Calculated properties

formula & system & theory & remark & mean hop length along the easiest endless path [Å] \\
\hline
added helium atom in amorphous Ta4N5 & mean over cells & r2SCAN on a learned potential's geometries & a learned potential made the glass & 2.5 \\
added nitrogen atom in amorphous Ru72B28 & mean over cells & r2SCAN on a learned potential's geometries & an unconverged hop may be higher; a learned potential made the glass & 1.1 \\
added chlorine atom in amorphous Mo2C & mean over cells & r2SCAN on a learned potential's geometries & an unconverged hop may be higher; a learned potential made the glass & 1.3 \\
added chlorine atom in amorphous Ta75Si25 & mean over cells & r2SCAN on a learned potential's geometries & a learned potential made the glass & 1.7 \\